Simulation summary

Formula & Symmetry & Functional & Remark & E$_{mix}$ (ref. NbB and TiB, both Cmcm) [meV/atom] \\
\hline
B4 Nb1 Ti3 & Cm & optB86b-vdW & doubtful: it includes the strain energy of another functional's geometry & -6.571 \\